## InGaZnO4 (amorphous, quench rate = 270 K/ps), In atom (bonded to 5 O; 2.72 Å from the defect) at interstitial H (charge -1; as a hydroxyl; nearest metals Ga at 2.5 Å, Ga at 2.6 Å, Zn at 2.6 Å, In at 2.7 Å and Ga at 2.8 Å)
DFT (r2SCAN) results
remark: not checked against measurements; a learned potential made the glass; it may ionize in a larger cell; metals trap two of the electrons, and in HSE06 such forms are almost never as stable as charge +1; includes a lasting rearrangement of the glass; without the cell's charged background, about 0.2 eV higher per unit of positive charge; with the core hole its sign may differ
initial-state In 1s core-level shift (CLS) from the mean In binding energy in the defect-free film: 0.17 eV
initial-state In 1s core-level binding energy shift relative to the same atom in the defect-free structure: 0.13 eV